Within PBE+D3(BJ), a sheet of ordered In₀.₅Ga₀.₅O [R3m, No. 160] (2-layer) (remark: doubtful) is found to have an ionisation energy of 5.72 eV.
Within r²SCAN, SnGe3 [P3m1] is found to have a lattice parameter a of 4.169 Å, a c of 13.71 Å, a D_calc of 5.416 g cm⁻³, a mean distance to the closest neighbouring atom of 2.524 Å and a mean interatomic distance between germanium and its 4 nearest neighbouring atoms of 2.545 Å.
Within PBE, neutral oxygen in an interstitial position in ordered Sn₀.₅Ge₀.₂₅Si₀.₂₅ [R3m, No. 160] (supercell of 28 atoms) is found to have a maximum host-atom displacement of 0.519 Å.
cesium tin lead bromide (Cs₃SnPb₂Br₉) [P3̄m1, No. 164] was studied in PBEsol, where its ΔH_f equals -1.40 eV per atom.
Within LDA, cadmium substituting for indium in alpha′-Ag₃In [Pm3̄m, No. 221] (1-in-8 replacement) (remark: doubtful: it includes the strain energy of another functional's geometry) is found to have a substitution energy of -0.15 eV.
monoclinic trinickel tetraselenide was studied in BLYP, where its DOS within ~0.2 eV of E_F equals 0.579 states/eV per atom.
Within PET-OMat-S (machine-learned potential), FeCo₈Se₄S₄ [I4/mmm, No. 139] is found to have a θ_D from the mean sound velocity of 370.5 K.
The (10-10) surface of NbC [P63/mmc] (21.6 Å film) was studied in r²SCAN, where its DOS within ~0.2 eV of E_F equals 0.429 states/eV per atom.
Within rSCAN, Sb substituting for Si (site 2 of 4) in Si6CGe5 [Pmm2] (1 in 12) (remark: doubtful: it includes the strain energy of another functional's geometry) is found to have a substitution energy of 0.14 eV.
Within vdW-DF-C09, the (110) face of AlAs (aluminum arsenide) (6.1 Å thick film) (remark: doubtful: it includes the strain energy of another functional's geometry) is found to have a surface energy σ of 1.03 J m-2.
Within PBE, neutral hydrogen in an interstitial position in VPt₃ intermetallic [Pm3̄m, No. 221] (32-atom cell, Pt-rich growth conditions) is found to have an energy of formation of 0.68 eV.
Within PBEsol, a (001)-oriented wolframite-type scandium tantalate surface (7.7 Å thick film) is found to have a calculated E_g (direct) of 2.989 eV.
1T-HfS2 [P-3m1] was studied in GLLB-SC, where its electron band mass equals 0.63 m_0.
Silicon substituting for aluminum (next to 4 Cu and 4 Ir) in IrCoCuAl₃ intermetallic [P4mm, No. 99] (1-in-12 replacement) was studied in LDA, where its DOS within ~0.4 eV of E_F equals 0.349 states/eV per atom, its net spin magnetic moment per cell equals 0.005 μB and its maximum local spin moment equals 0.001 μB.
KNaSbNbO₆ [F4̄3m, No. 216] was studied in PBE, where its average electronic part of the relative permittivity equals 4.751, its n_∞ (orientational average) equals 2.180 and its signed birefringence (n_ε − n_ω) equals 0.000.
Within MACE-MPA-0 (machine-learned potential), the (010) face of tungsten chromium silicide (WCrSi₄) [C2/m, No. 12] (9.4 Å thick film) is found to have a surface energy σ of 2.25 J m-2.